Simulation summary

Crystal; Case; Functional; Remark; Result
CHCHC(ads) → CHC(ads) + CH(ads) on Ru(10-11); -; optB88-vdW//rev-vdW-DF2; not checked against measurements; Δ_rE for separately adsorbed species -0.62 eV
clean molybdenum (110) surface; "reaction Mo(C6H6)2 → C12H11Mo* + H* (by C-H scission) at a full inhibitor layer of acetic acid (bound by AcOH → C2H3O* + O* + ½ H2; 3.9 per nm²), in-plane cell area 1.54 nm²"; r²SCAN+rVV10; "not checked against measurements; a structure isn't fully relaxed"; reaction energy to the adsorbed products, relative to the separated reactants 0.63 eV
amorphous SiO2 with 4.1 OH per nm²; "reaction [C7H17NO2Si]H* + MoCl5 → [C7H17NO2Si]MoCl4* + HCl at a full inhibitor layer of (3-aminopropyl)triethoxysilane (bound by APTES + H* → SiC7H18NO2* + C2H6O; 1.4 per nm²), 1.45 nm² cell"; r²SCAN+rVV10; "not checked against measurements; one patch of a glass that a learned potential made; the slab has a lower form"; reaction energy to the adsorbed products, relative to the separated reactants -0.54 eV